Computed values

DFT-r2SCAN run on diamond cubic Si, Cr interstitial, charge +1, 5 unpaired electrons finished: chromium–silicon distance for the 4 closest silicon neighbors = 2.47 angstrom, Cr–Si bond-stretching stiffness for each of the 4 Si atoms closest to Cr = 4.9 eV/Å², interatomic distance r between Cr and its 5th–10th closest Si atoms = 2.74 angstrom, Cr–Si stretching force constant for the 5th to 10th nearest Si atoms = 1.3 eV/Å²
r2SCAN+rVV10 run on β-Si3N4(0001) with 6.0 NH2 and 6.0 NH per nm², etch step (*N)2(*NH)SiF + HF(g) + H2O(g) → (*N)2SiF2···*NH2 + H2O(g) (HF adding across the Si-N back bond (to *NH), with H2O as the proton's relay; biaxially strained by +4%), 1.62 nm² cell (remark: the saddle covers only part of the step) finished: Si-F distance at the transition state (a bond that the reaction forms) = 3.44 Å, O-H distance at the transition state (a bond that the reaction forms) = 1.17 Å, N-H distance at the transition state (a bond that the reaction forms) = 1.11 Å, scissile F–H bond length in the transition structure = 1.19 angstrom, scissile O–H bond length in the transition structure = 1.57 angstrom, lower bound on the imaginary frequency of the transition state = 239 cm⁻¹
HISS run on N occupying the oxygen site in amorphous 5:1:3 In-Ga-Zn oxide, at an O site originally bonded to Zn at 2.10 Å, In at 2.10 Å, In at 2.12 Å, In at 2.33 Å (remark: a learned potential made the glass; not checked against measurements, and a related check on crystals missed; one site in one model) finished: (+/-) CTL below the CBM = 1.42 eV, (+/-) CTL above the VBM = 1.75 eV
RPBE on rescaled rev-vdW-DF2 geometries run on Ru-doped Rh(110) (one substitutional Ru in the topmost layer) (remark: the same calculation in rev-vdW-DF2 missed its lab check on pure metals) finished: substitution energy of Ru for Rh relative to bulk Ru and bulk Rh = 0.41 eV, energy of the impurity at this site relative to the same kind of site 5.2 Å deep (negative means more stable here) = 0.38 eV
LAK on r2SCAN geometries run on amorphous In-Ga-Zn oxide (In:Ga:Zn = 3:2:1), Ga atom (bonded to 4 O; 2.65 Å from the defect) at interstitial H (charge -1; as H on metal; nearest metals In at 1.7 Å, In at 2.0 Å, Ga at 2.6 Å, Ga at 2.7 Å and Ga at 3.5 Å) (remark: such values missed their lab check; a learned potential made the glass; usually not the lowest form at this charge) finished: gallium-71 quadrupolar coupling C_Q = -16.7 MHz
ωB97M-V//r2SCAN+rVV10 run on amorphous Al2O3 with 7.2 OH/nm², reaction C8H17S* → C8H16 + SH* at a full inhibitor layer of 1-octanethiol (bound by OctSH + OH* → C8H17S* + H2O; 4.5 per nm²), 1.11 nm² cell (remark: r2SCAN+rVV10 missed its lab check on layers' densities and losses; one patch of a glass that a learned potential made; the slab has a lower form) finished: energy barrier to reaction = 2.31 eV, reaction energy excluding product desorption = 0.96 eV, reaction energy including product desorption = 1.71 eV, by-product desorption energy = 0.75 eV
LAK + Boltzmann transport with a constant mean free path run on CoMo2B2 [Immm], r2SCAN structure, axes a < b < c (remark: the same calculation in r2SCAN missed its lab check) finished: 295 K Hall concentration (unsigned, from the mean Hall coefficient) = 8.32 ×10²² cm⁻³, Hall mobility μH at 295 K per nanometer of mean free path = 0.731 cm2/V·s
DFT-r2SCAN run on interstitial hydrogen impurity at the Σ9 (114)[1-10] symmetric tilt grain boundary in body-centred cubic molybdenum, one H atom per 0.21 nm² of boundary, pulled along its normal at 0 K with the lateral lattice held, 36-site bicrystal 4.5 Å across at its narrowest with boundaries 14 Å apart, strain counted from the clean bicrystal's length finished: distance between the H-Mo neighbours that the load stretches most (at 0% strain) = 2.14 Å, maximum void radius (center to nearest nucleus) at 0% strain = 1.9 angstrom
DFT-r2SCAN run on amorphous InGaZnO4 of low density (5.24 g/cm³), O atom (bonded to 1 In and 2 Ga; 2.97 Å from the defect) at an O vacancy holding two H (charge +2; as one H on metal and a hydroxyl; the missing O was bonded to 2 Ga and 1 Zn; nearest metals Ga at 1.7 Å, Ga at 1.9 Å, In at 4.0 Å, Ga at 4.0 Å and Zn at 4.2 Å) (remark: such values missed their lab check; a learned potential made the glass) finished: ¹⁷O C_Q = 4.87 MHz, asymmetry parameter η of the electric field gradient tensor = 0.69
ωB97X-D3(BJ) run on gaseous Ru(CO)2(N2), name: dicarbonyl(dinitrogen)ruthenium finished: Hirshfeld charge on Ru = 0.15 e, least positive net Hirshfeld charge on one coordinated CO = -0.13 e, highest net charge on an individual carbonyl ligand from Hirshfeld population analysis = -0.09 e, Hirshfeld charge on the dinitrogen ligand = 0.07 e
DFT-r2SCAN run on amorphous In-Ga-Zn oxide (In:Ga:Zn = 10:1:1), In atom (bonded to 6 O at 2.08 to 2.33 Å), defect-free, quenched sample 1 (remark: such values missed their lab check, which had only other elements; a learned potential made the glass) finished: ¹¹⁵In NQCC (C_Q) = -244 MHz, asymmetry parameter η of the electric field gradient tensor = 0.56
harmonic transition-state theory on RPBE//rev-vdW-DF2 run on TaCl* + * → Ta* + Cl* on Al-terminated Al3Ta(110), with * a surface site finished: log10 of the forward rate constant in s⁻¹ at 200 °C = 1.2, log10 of the forward rate constant in s⁻¹ at 300 °C = 3.1, log10 of the forward rate constant in s⁻¹ at 400 °C = 4.5, log10 of the backward rate constant in site⁻¹ s⁻¹ at 300 °C and unit coverages = 11.2
r2SCAN+rVV10 run on bare wz-ZnO(10-10), reaction Zn* + CH3SH(g) → Zn(SCH3)* + H* (on O) at a top Zn atom (originally bonded to 3 O), 1.34 nm² cell (remark: not checked against measurements) finished: reaction energy of the ligand's uptake = -2.03 eV
rev-vdW-DF2 run on reaction OH* → H* + O* on Mo/N-terminated β-Mo2N(001) (remark: this method missed its lab check) finished: forward barrier Ea,fwd, referenced to the adsorbed reactant = 0.78 eV
B2GP-PLYP-D3(BJ)//ωB97X-D3(BJ) run on ionizing collision of an electron with a free GeHFCl molecule producing GeHF + Cl⁺ + 2e (remark: not checked against measurements) finished: thermochemical threshold at 0 K = 15.44 eV
HSE06 on r2SCAN geometries run on amorphous multicomponent oxide with In, Ga and Zn cations in a mole ratio of 4:2:3, Zn atom (bonded to 4 O at 1.92 to 2.05 Å), defect-free, quenched sample 4 (remark: such values missed their lab check; a learned potential made the glass) finished: ⁶⁷Zn quadrupole coupling constant (C_Q) = 26.1 MHz